First-principles data

Task: estimate the DD-PBE0 on HSE06 geometries result for S on the N site adjacent to a vacant N site in zinc-blende boron nitride (+1 charge state, S = 1/2, symmetry close to Cs) (remark: a lower, rearranged state exists).
Answer: net spin on all the B atoms 0.82 electrons, net spin on all the N atoms 0.17 electrons and net spin on all the S atoms 0.02 electrons